{"formula": "YCoGa₅", "sg": "P4/mmm", "xc": "r2SCAN", "average DOS within approximately ±0.4 eV of the Fermi level [states/eV per atom]": 0.306}
{"formula": "Y₃Zn₂Al₃", "sg": "Cmcm", "case": "neutral vacancy on the Y sublattice (VY) (next to 5 Al, 6 Y and 4 Zn), cell size N_atoms = 48", "xc": "r2SCAN", "average DOS within approximately ±0.4 eV of the Fermi level [states/eV per atom]": 0.572}
{"formula": "Ag₃TeS₃", "sg": "P2₁/m", "case": "P-on-S substitution (PS) (site 3 of 3), 1 out of 12", "xc": "r²SCAN+SOC", "average DOS within approximately ±0.4 eV of the Fermi level [states/eV per atom]": 0.188}
{"formula": "Ca₂Pt₂In", "sg": "C2/c", "case": "Ni-on-Pt substitution (NiPt), dopant: Ni, 25%", "xc": "r2SCAN", "average DOS within approximately ±0.4 eV of the Fermi level [states/eV per atom]": 0.400}
{"formula": "TaRh", "sg": "Pmma", "case": "(001) face, t_film = 14.3 Å", "xc": "r2SCAN", "average DOS within approximately ±0.4 eV of the Fermi level [states/eV per atom]": 0.856}
{"formula": "AuInBi", "sg": "P3m1", "case": "Zn substituting for In (site 1 of 3), 1 in 12", "xc": "PBEsol", "average DOS within approximately ±0.4 eV of the Fermi level [states/eV per atom]": 0.387}
{"formula": "ZrMo6P4", "sg": "P-6m2", "xc": "AM05", "average DOS within approximately ±0.4 eV of the Fermi level [states/eV per atom]": 0.688}
{"formula": "MgLaCoAl₂", "sg": "P4/mmm", "case": "neutral antisite Al on the La sublattice (AlLa), cell size N_atoms = 30", "xc": "HSE12s", "average DOS within approximately ±0.4 eV of the Fermi level [states/eV per atom]": 0.402}
{"formula": "Cr3Si-type Mo₃Pt", "xc": "LDA", "average DOS within approximately ±0.4 eV of the Fermi level [states/eV per atom]": 0.978}
{"formula": "Ag3GeS4", "sg": "I-42m", "case": "Cl substituting for S, 1 in 16", "xc": "PBEsol", "average DOS within approximately ±0.4 eV of the Fermi level [states/eV per atom]": 0.463}
{"formula": "Ba₂Nb₅O₉", "sg": "P4/mmm", "case": "Sb-on-Nb substitution (SbNb) (5-fold site), 1 out of 10", "xc": "HSE06", "average DOS within approximately ±0.4 eV of the Fermi level [states/eV per atom]": 0.160}
{"formula": "Zr₂CoNiPd₂Ge₃", "sg": "Amm2", "xc": "r2SCAN", "average DOS within approximately ±0.4 eV of the Fermi level [states/eV per atom]": 0.580}
{"formula": "PtCoO₂", "sg": "R3̄m", "case": "Nb-on-Co substitution (NbCo), 1 out of 7", "xc": "r2SCAN", "remark": "doubtful", "average DOS within approximately ±0.4 eV of the Fermi level [states/eV per atom]": 0.384, "spin polarisation of the electronic states near the Fermi level [%]": 44.81, "total spin moment ms of the cell [μB]": 1.894}
{"formula": "Pt₂Se₃Te", "sg": "Pm", "xc": "rev-vdW-DF2", "average DOS within approximately ±0.4 eV of the Fermi level [states/eV per atom]": 0.327}
{"formula": "V₃MnIr₄", "sg": "Cmmm", "case": "Cu-on-Ir substitution (Cu_Ir) (site 2 of 2), 1 out of 16", "xc": "r2SCAN", "remark": "doubtful", "average DOS within approximately ±0.4 eV of the Fermi level [states/eV per atom]": 0.728, "spin polarisation of the electronic states near the Fermi level [%]": -21.06, "total spin moment ms of the cell [μB]": 1.452, "maximum atom-resolved spin moment [μB]": 3.409}
{"formula": "PtAl₄Si", "sg": "R3̄m", "xc": "v2-sregTM", "average DOS within approximately ±0.4 eV of the Fermi level [states/eV per atom]": 0.327}
{"formula": "K₂TaSnO₆", "sg": "Fm3̄m", "case": "Ge-on-Sn substitution (GeSn), 1 out of 4", "xc": "r2SCAN", "average DOS within approximately ±0.4 eV of the Fermi level [states/eV per atom]": 0.470}
{"formula": "Pt₉Ag₂Au₄", "sg": "P1̄", "xc": "PBEsol", "average DOS within approximately ±0.4 eV of the Fermi level [states/eV per atom]": 0.910, "E_mix (ref. Pt₃Au₂ and Pt₃Ag₂, both R3̄m) [meV/atom]": -9.640}
{"formula": "rock-salt ScSe", "sg": "Fm-3m", "case": "N substituting for Se, 1 in 16", "xc": "r2SCAN", "average DOS within approximately ±0.4 eV of the Fermi level [states/eV per atom]": 0.593}
{"formula": "TaMo₇", "sg": "P4/mmm", "case": "neutral vacancy on the Mo sublattice (VMo) (site 3 of 4), cell size N_atoms = 32", "xc": "r²SCAN+SOC", "average DOS within approximately ±0.4 eV of the Fermi level [states/eV per atom]": 0.593}
{"formula": "GeSi3C", "sg": "R-3m", "case": "neutral C-on-Ge antisite, 40-atom cell", "xc": "MS0", "average DOS within approximately ±0.4 eV of the Fermi level [states/eV per atom]": 0.077}
{"formula": "Sc₂FeSi₂", "sg": "C2/m", "case": "Pb-on-Si substitution (PbSi) (3-fold site), 1 out of 12", "xc": "r²SCAN+SOC", "average DOS within approximately ±0.4 eV of the Fermi level [states/eV per atom]": 0.618}
{"formula": "PtPdTeSe₃", "sg": "Pc", "xc": "PBEsol", "average DOS within approximately ±0.4 eV of the Fermi level [states/eV per atom]": 0.317}
{"formula": "CrIr₂", "sg": "P6̄2m", "case": "neutral antisite Ir on the Cr sublattice (IrCr) (site 2 of 2), cell size N_atoms = 27", "xc": "PBEsol", "average DOS within approximately ±0.4 eV of the Fermi level [states/eV per atom]": 0.925}
{"formula": "Mg6ZnAl", "sg": "P-6m2", "case": "Ge substituting for Al, 1 in 6", "xc": "LDA", "average DOS within approximately ±0.4 eV of the Fermi level [states/eV per atom]": 0.353}
{"formula": "PtAu2Zn", "sg": "P4mm", "case": "Al substituting for Zn, 1 in 8", "xc": "HSEsol", "average DOS within approximately ±0.4 eV of the Fermi level [states/eV per atom]": 0.245}
{"formula": "TiMoNi₂Al₄", "sg": "Pmm2", "case": "Nb-on-Mo substitution (NbMo), 1 out of 4", "xc": "optB88-vdW", "average DOS within approximately ±0.4 eV of the Fermi level [states/eV per atom]": 0.713}
{"formula": "LaRhPd₂Al₄", "sg": "R3̄m", "case": "neutral antisite Al on the Rh sublattice (AlRh), cell size N_atoms = 32", "xc": "r²SCAN+SOC", "average DOS within approximately ±0.4 eV of the Fermi level [states/eV per atom]": 0.435}
{"formula": "Ba₂ZnAl₇", "sg": "P4̄m2", "case": "Sr-on-Ba substitution (SrBa), 1 out of 8", "xc": "r2SCAN", "average DOS within approximately ±0.4 eV of the Fermi level [states/eV per atom]": 0.277}
{"formula": "Mg₆ZnGa", "sg": "Fmmm", "case": "Au-on-Mg substitution (AuMg) (next to 2 Ga, 8 Mg and 2 Zn), 1 out of 24", "xc": "r2SCAN", "average DOS within approximately ±0.4 eV of the Fermi level [states/eV per atom]": 0.364}
{"formula": "PtNiCu₂", "sg": "P4mm", "xc": "rVV10", "average DOS within approximately ±0.4 eV of the Fermi level [states/eV per atom]": 1.011}
{"formula": "TaPt3S4Se4", "sg": "P3m1", "xc": "HSE12s", "average DOS within approximately ±0.4 eV of the Fermi level [states/eV per atom]": 0.151}